A Zn atom (bonded to 5 O at 1.96 to 2.15 Å) in low-density non-crystalline InGaZnO4 (mass density 5.53 g/cm³) (sample 7, generated by quenching, no defect introduced) was studied in HSE06 on r2SCAN geometries (remark: such values missed their lab check; a learned potential made the glass), where its ⁶⁷Zn C_Q equals 15.0 MHz.